Computed values

Compound; Space group; Method; ΔEf [eV per atom]
Pt-Ag-Au compound PtAgAu2; P4/mmm, No. 123; r²SCAN; -0.01